First-principles data

We ran HSE06+D3 on C₆H₆BFO₂ [#14] (+2% biaxial strain parallel to (010), zero out-of-plane strain) and found that its average nearest-neighbor distance is 1.128 Å, its shortest bond length from F to its first coordination sphere is 1.357 Å and its maximum distance from F to its first-shell neighbors is 1.357 Å.
We ran r2SCAN on Cu₂HgGeSe₃Te [#8] (+3.6% axial strain along [010] at fixed cross-section) and found that its average nearest-neighbor distance is 2.495 Å, its shortest bond length from Cu to its first coordination sphere is 2.443 Å and its maximum distance from Cu to its first-shell neighbors is 2.596 Å.
We ran r2SCAN on Y₂RePt₃Si₄ [#115] (+4.5% biaxial strain parallel to (001), zero out-of-plane strain) and found that its average nearest-neighbor distance is 2.641 Å, its shortest bond length from Re to its first coordination sphere is 2.502 Å and its maximum distance from Re to its first-shell neighbors is 2.502 Å.
We ran HSE06 on Cs₂Na₂HfSe₄ [#21] (with the lattice vectors of Cs₂Na₂HfTe₄) and found that its average nearest-neighbor distance is 2.907 Å and its ⟨d⟩ from the Se site to its 3 NNs is 2.843 Å.
When Mo₃Co₄Sn₂ [#164] (+1.12% shear deformation between [11̄00] and [0001]) is calculated with r2SCAN, the average nearest-neighbor distance is 2.619 Å, the shortest bond length from Mo to its first coordination sphere is 2.616 Å and the maximum distance from Mo to its first-shell neighbors is 3.086 Å.
We ran r2SCAN on Y₃PdNiCuSi₃ [#174] (+2.4% biaxial strain parallel to (0001), zero out-of-plane strain) and found that its average nearest-neighbor distance is 2.691 Å, its shortest bond length from Pd to its first coordination sphere is 2.826 Å and its maximum distance from Pd to its first-shell neighbors is 2.890 Å.
We ran r2SCAN on Al₂S₃ [#15] (with the lattice vectors of Al₂Se₃) and found that its average nearest-neighbor distance is 2.333 Å and its ⟨d⟩ from the S site to its 4 NNs is 2.552 Å.
We ran PBEsol on corundum-type Mg₄Ta₂O₉ [#165] (+3% biaxial strain parallel to (112̄0), zero out-of-plane strain) and found that its average nearest-neighbor distance is 1.989 Å, its shortest bond length from O to its first coordination sphere is 1.913 Å and its maximum distance from O to its first-shell neighbors is 2.265 Å.
We ran r2SCAN on Ba6Bi3N2 [I4/mmm] (+2% uniaxial strain along [110], other dimensions held) and found that its average nearest-neighbor distance is 2.922 Å, its shortest bond length from Bi to its first coordination sphere is 3.664 Å and its maximum distance from Bi to its first-shell neighbors is 4.344 Å.
We ran PBEsol on ordered Cs₀.₇₅Rb₀.₂₅Br [#229] (with the lattice vectors of Cs₃RbCl₄) and found that its average nearest-neighbor distance is 3.494 Å and its ⟨d⟩ from the Br site to its 8 NNs is 3.494 Å.
We ran HSE06 on Mg₂BeCd₃Te₆ [#156] (-1.5% biaxial strain parallel to (0001), zero out-of-plane strain) and found that its average nearest-neighbor distance is 2.700 Å, its shortest bond length from Mg to its first coordination sphere is 2.746 Å and its maximum distance from Mg to its first-shell neighbors is 2.778 Å.
When HfTi₂PtSe₈ [#10] (+3.6% shear deformation between [100] and [010]) is calculated with r2SCAN+rVV10, the average nearest-neighbor distance is 2.555 Å, the shortest bond length from Hf to its first coordination sphere is 2.628 Å and the maximum distance from Hf to its first-shell neighbors is 2.663 Å.